According to r²SCAN, CoSi in P2₁3 (B20 structure, in tension along [100], other stresses relaxed) has a true tensile stress at 30% strain of 18.9 GPa.

At the GGA-PBEsol level, NiAl in Pm3̄m (in uniaxial strain normal to (110), lateral lattice held) shows a true tensile stress at 1.2% strain of 3.61 GPa, a true tensile stress at 3% strain of 8.45 GPa, a true tensile stress at 6% strain of 15.2 GPa and a true tensile stress at 9% strain of 20.4 GPa.

According to r²SCAN, Mo3Si in Pm-3n (Cr3Si-type structure, in tension along [111], other stresses relaxed) has a true tensile stress at 1% strain of 3.05 GPa, a true tensile stress at 2.5% strain of 7.37 GPa, a true tensile stress at 5% strain of 13.9 GPa, a true tensile stress at 7.5% strain of 19.5 GPa, a true tensile stress at 10% strain of 24.2 GPa and a true tensile stress at 12.5% strain of 27.9 GPa.

At the GGA-PBEsol level, Ni in Fm3̄m (in tension along [100], other stresses relaxed) (remark: past the first instability in PBEsol) shows a true tensile stress at 30% strain of 39.9 GPa, a true tensile stress at 32.5% strain of 40.7 GPa, a true tensile stress at 35% strain of 41.1 GPa, a true tensile stress at 37.5% strain of 41.2 GPa, a true tensile stress at 40% strain of 41.1 GPa and a true tensile stress at 42.5% strain of 40.7 GPa.

At the GGA-PBEsol level, InAs in F4̄3m (under a constant hydrostatic pressure of 8 GPa, in tension along [100], other stresses relaxed, stress and strain counted from the hydrostatic state) (remark: past the first instability in r2SCAN) shows a true tensile stress at 30% strain of 13.1 GPa.

According to r²SCAN, AlN in F4̄3m (in tension along [100], other stresses relaxed) (remark: past the first instability in r2SCAN) has a true tensile stress at 37.5% strain of 94.1 GPa, a true tensile stress at 40% strain of 96.3 GPa, a true tensile stress at 42.5% strain of 97.7 GPa, a true tensile stress at 45% strain of 98.5 GPa, a true tensile stress at 47.5% strain of 98.4 GPa and a true tensile stress at 50% strain of 97.6 GPa.